(111) cubic InSbTh₂ surface (Fm3̄m)
functional: r2SCAN+rVV10
work function: 3.82 eV

(011) orthorhombic P₂Ti surface (Pnma)
functional: r2SCAN meta-GGA
work function: 4.93 eV

(001) tetragonal Ni₅TaTe₂ surface (I4/mmm), spin polarization neglected
functional: r2SCAN+D4
work function: 4.12 eV

(121̄) triclinic NiPd₄Pt₈Sc surface (P1̄)
functional: r2SCAN meta-GGA
work function: 5.17 eV

(101) orthorhombic CoMnTi surface (Cmcm)
functional: r2SCAN meta-GGA
work function: 4.16 eV

(101̄) monoclinic Sb₄TiV surface (P2/m)
functional: r2SCAN meta-GGA
work function: 4.71 eV

LaSi2 (P6/mmm), (21-31) surface
functional: r2SCAN meta-GGA
work function: 3.57 eV

(101̄7) rhombohedral C₆Hf₅O₂W₂ surface (R3̄m)
functional: r2SCAN meta-GGA
work function: 4.17 eV

(001) orthorhombic KLa₂Te₃ surface (Immm)
functional: r2SCAN+rVV10
work function: 2.60 eV

NbPt2 (Immm), (051) surface
functional: r2SCAN meta-GGA
work function: 4.89 eV

(100) cubic LiOs₄Ta₃ surface (Im3̄m)
functional: r2SCAN meta-GGA
work function: 3.43 eV

(0001) trigonal Hf₆N₆ScSn₂ surface (P3̄m1)
functional: r2SCAN meta-GGA
work function: 4.93 eV

(112) tetragonal Al₂Ru₄SnZn surface (P4/mmm)
functional: r2SCAN+rVV10
work function: 4.79 eV

(101̄2) hexagonal Sn₃Th₂Y₃ surface (P6₃/mcm)
functional: r2SCAN meta-GGA
work function: 3.55 eV

TaNb4S4 (I4/m), (120) surface
functional: DFT (PBEsol)
work function: 3.75 eV

(111) orthorhombic CuGa₂Ir surface (Cmme)
functional: r2SCAN meta-GGA
work function: 4.44 eV

(201) tetragonal Hf₂NbSi₂ surface (P4/mbm)
functional: r2SCAN meta-GGA
work function: 4.29 eV

(110) cubic ordered RhIn₀.₅Ga₀.₅ surface (Fm3̄m)
functional: r2SCAN meta-GGA
work function: 4.75 eV

ReAl (P4/nmm), (001) surface
functional: r2SCAN meta-GGA
work function: 2.60 eV

(001) tetragonal NbPdSeTa₆ surface (P4/nmm)
functional: r2SCAN+rVV10
work function: 3.85 eV

Ti3N (R-3c), (11-26) surface
functional: r2SCAN meta-GGA
work function: 3.32 eV

(301) tetragonal Hg₄PdPt₃ surface (P4/mmm)
functional: DFT (PBEsol)
work function: 4.79 eV

HoScOs4 (P63mc), (10-10) surface
functional: r2SCAN meta-GGA
work function: 3.38 eV

(100) orthorhombic FeNbSi₂ surface (Pbam)
functional: r2SCAN meta-GGA
work function: 4.13 eV

(010) orthorhombic IrOTi₃ surface (Pnma)
functional: r2SCAN meta-GGA
work function: 3.50 eV

(001) tetragonal AlFeN surface (P4/nmm)
functional: r2SCAN meta-GGA
work function: 3.35 eV

TiTaN2 (P63/mmc), (10-11) surface
functional: r2SCAN meta-GGA
work function: 3.43 eV

Ti2RuAu2 (I4/mmm), (110) surface
functional: r2SCAN meta-GGA
work function: 4.59 eV

(0001) rhombohedral N₂Se₂Zr₃ surface (R3̄m)
functional: r2SCAN meta-GGA
work function: 5.44 eV

(010) orthorhombic Ir₂ZnZr surface (Cmcm)
functional: r2SCAN meta-GGA
work function: 4.50 eV

(0001) hexagonal N₂₀Nb₁₂Ta₇ surface (P6̄m2)
functional: r2SCAN meta-GGA
work function: 6.42 eV

Fe2Pt6Be (Fm-3m), (311) surface
functional: r2SCAN meta-GGA
work function: 5.02 eV